Calculated properties

an O vacancy near the interface of HfO2 on GaAs(110), 0.8 Å into the amorphous HfO2 from interface 1, the upper (110) face of GaAs against HfO2, at a site bonded to 1 Ga + 2 Hf
functional: HISS
remark: one site in one model; shallow levels aren't counted
preferred charge state in the p-type limit (Fermi level at the GaAs VBM): 0.00 e
thermodynamically stable charge state at E$_{F}$ = E$_{CBM}$ in GaAs: -2 e